DFT results

crystal, symmetry, theory, result
NbMnAl2, P4/mmm, r2SCAN + spin-orbit coupling, magnetocrystalline anisotropy constant 0.36 MJ/m³; magnetocrystalline anisotropy energy 0.14 meV per magnetic atom
SrCo6S8, R-3, DFT (r2SCAN), E_f -0.64 eV/atom